formula; system; theory; remark; conduction electron group velocity as a fraction of the undoped band's at the filling level for one electron per dopant atom, corrected for folding by the dopant superlattice; spectral weight of the unfolded conduction band at the level corresponding to one electron per dopant [%]; Ti-projected weight of the conduction band at the E_F expected for one electron per dopant [%]; conduction-band character from the original atom on the dopant site before substitution, at the one-electron-per-dopant Fermi level [%]
InP:Ti (F-43m, N_Ti = 6.1×10²⁰ cm⁻³, 3.12% of In sites); periodic neutral dopants, r2SCAN+rVV10 lattice of the undoped material, dopant site symmetry -42m, SOC not included; LAK on r2SCAN geometries; "not checked against measurements; another form is close in energy, and other methods may prefer it"; 0.93; 80; 14; 1.9